Simulation summary

| Compound | Space group | System | Theory | Remark | Result |
|---|---|---|---|---|---|
| indium phosphide | - | complex formed by Be substituting for In and the P vacancy, charge +2, C3v symmetry, local vibrational mode: the 2nd highest of 4 found about its light atoms | r²SCAN | the defect has a further local mode, which wasn't calculated; further local modes may be missing; less sure, as it changed much with one k-point; may lie within the host's longitudinal optical band | fractional contribution of the defect's beryllium atom to the kinetic energy of the mode 0.63; kinetic energy fraction of the mode localised on the largest contributor of the 3 P neighbours at 2.16 Å from the defect Be 0.08; kinetic energy fraction of the mode localized on the 2nd largest contributor of the 3 P neighbors at 2.16 Å from the defect Be 0.08; 3rd largest fractional contribution to the mode kinetic energy among the 3 P neighbors 2.16 Å away from the Be of the defect 0.08; angular deviation from ⟨111⟩ of the motion of the beryllium atom in the defect 0 ° |
| zinc-blende GaAs | F-43m | Be on Ga's site next to O on As's site, charge 0, C3v symmetry, local vibrational mode: the 2nd highest of 3, 2-fold degenerate | r²SCAN | - | fractional contribution of the defect's oxygen atom to the kinetic energy of the mode 0.92; kinetic energy fraction of the mode localised on the largest contributor of the 3 Ga neighbours at 2.02 Å from the defect O 0.02; kinetic energy fraction of the mode localized on the 2nd largest contributor of the 3 Ga neighbors at 2.02 Å from the defect O 0.02; 3rd largest fractional contribution to the mode kinetic energy among the 3 Ga neighbors 2.02 Å away from the O of the defect 0.02 |
| cubic yttrium oxide | - | complex formed by Zr substituting for Y and the O self-interstitial, charge -1, C1 symmetry, local vibrational mode: the highest of 3, mainly a stretch of Zr-O | r²SCAN | - | fractional contribution of the defect's oxygen atom to the kinetic energy of the mode 0.36; fraction of the mode's kinetic energy on one O atom 2.53 Å from the defect O atom 0.24; fraction of the mode's kinetic energy on one O atom 2.58 Å from the defect O atom 0.16; fraction of the mode's kinetic energy on one O atom 2.50 Å from the defect O atom 0.05; fraction of the mode's kinetic energy on one O atom 2.64 Å from the defect O atom 0.02; angular deviation from ⟨111⟩ of the motion of the oxygen atom in the defect 10 ° |
| cadmium telluride | - | complex formed by Ag substituting for Cd and Na substituting for Cd, charge 0, Cs symmetry, local vibrational mode: the 4th highest of 4 found about its light atoms, mostly of atoms other than the defect's Na | r²SCAN | may lie within the host's longitudinal optical band | kinetic energy distribution (KED) fraction for one tellurium atom in the vicinity of the defect 0.28; squared amplitude of the normalised mass-weighted eigenvector on one Ag atom at a distance of 3.18 Å from the defect Na 0.16; kinetic energy distribution (KED) fraction for one cadmium atom in the vicinity of the defect 0.09; fractional contribution of the defect's sodium atom to the kinetic energy of the mode 0.04; mode KE fraction on one Te (3.40 Å from defect Na) 0.03; mode KE fraction on one Te (3.41 Å from defect Na) 0.03 |
| gallium nitride | - | complex formed by B substituting for Ga and the N self-interstitial, charge 0, Cs symmetry, local vibrational mode: the 8th highest of 10, in a phonon gap | r²SCAN | - | fraction of the mode's kinetic energy on one N atom 1.36 Å from the defect N atom 0.33; fractional contribution of the defect's boron atom to the kinetic energy of the mode 0.15; fraction of the mode's kinetic energy on an N atom 1.64 Å from the defect's B (larger fraction of 2 such atoms) 0.14; fraction of the mode's kinetic energy on an N atom 1.64 Å from the defect's B (smaller fraction of 2 such atoms) 0.13; fractional contribution of the defect's nitrogen atom to the kinetic energy of the mode 0.03; squared amplitude of the normalised mass-weighted eigenvector on one N atom at a distance of 1.66 Å from the defect B 0.03 |
| aluminum nitride | - | complex formed by Mg substituting for Al and the H interstitial, charge 0, Cs symmetry, local vibrational mode: the 3rd highest of 3, a bend or wag of H across its bond to N | r²SCAN | - | fractional contribution of the defect's hydrogen atom to the kinetic energy of the mode 0.86; tilt of the defect H atom's oscillation direction away from the c-axis 73 ° |
| 4H-SiC | P63mc | vanadium (V, which isn't a vacancy) on Si's site next to interstitial C, 4H polytype, charge 0, Cs symmetry, local vibrational mode: the 3rd highest of 3, mostly of atoms other than the defect's C, in a phonon gap | r²SCAN | - | fraction of the mode's kinetic energy on one C atom 1.35 Å from the defect C atom 0.47; mode kinetic energy fraction on the larger contributor of 2 nearby Si atoms 0.11; modal KE fraction (nearby Si, lower value of 2) 0.11; fractional contribution of the defect's carbon atom to the kinetic energy of the mode 0.08; mode KE fraction on one V (1.86 Å from defect C) 0.06 |